Computed values

PbSnSTe [P2/m]; HSE03; calculated bandgap energy: 0.00 eV
trigonal Se, under +2.25% shear between [0001] and [1-100]; r2SCAN+D3(BJ) (remark: doubtful: it relaxed to a cell whose proportions differ from the given one's by over 8%); calculated bandgap energy: 1.02 eV [experiment: unstrained Se (grey (trigonal), P3121): band gap 1.8 eV]
KAsTe3 [Immm]; HSE06; calculated bandgap energy: 0.00 eV
YAgS2O8 [C2/m]; HSE06; calculated bandgap energy: 5.38 eV